Simulation summary

compound, symmetry, system, theory, "distance from the Cr atom to its nearest neighbour, Ca (charge -4) [Å]"
CaF2, Fm-3m, interstitial Cr, DD-RSH-CAM, 2.66